First-principles data

HSE06 predicts that monoclinic In<sub>3</sub>GaAlAs<sub>5</sub> (Cm) (at 4 GPa) has a calculated energy band gap of 1.3 eV.
HSE06+D3 predicts that rhombohedral CSbO<sub>3</sub> (R-3m) has a mean atomic volume of 13 Å³ per atom.
r²SCAN+SOC predicts that orthorhombic Hf<sub>2</sub>AlSi<sub>2</sub> (Immm) has a ΔH<sub>f</sub> of -0.7 eV per atom.
r2SCAN gives Mg2Zr2Ag (I4/mmm) a mean atomic volume of 21 Å³ per atom.
HSE06 gives RuPdGa2 (Fm-3m) a compression modulus of 194 GPa.
WC predicts that Sc3RbCu2O6 (C2/m) (remark: doubtful: it includes the strain energy of another functional's geometry) has a ΔH<sub>f</sub> of -2.5 eV per atom.
r2SCAN gives Si3C (P-3m1) (+3% uniaxial strain along [11-20]) a mean lateral strain ε<sub>lat</sub> of -0.603 %.
r2SCAN gives HfCo2Ag (P4/mmm) a net magnetic moment μ of 0.2 μB per atom.
AM05 predicts that orthorhombic RhCu (Amm2) has a D(E) averaged from about 0.2 eV below to about 0.2 eV above E<sub>F</sub> of 1.340 states/eV per atom.
PBEsol predicts that tetragonal Y<sub>2</sub>LuAlO (P4/mmm) (at 5 GPa) has a lowest Γ-point phonon frequency excluding acoustic modes (imaginary reported as negative) of 125.8 cm⁻¹.
HSE06 predicts that monoclinic Ag<sub>2</sub>Ga<sub>2</sub>TeSe<sub>3</sub> (C2) (on the lattice of Ag2Al2TeSe3) has a calculated smallest valence-to-conduction band gap at the same k-point of 1.346 eV.
HSE06 predicts that orthorhombic tantalum monophosphide (TaP) (Pnma) has a mean atomic volume of 16 Å³ per atom.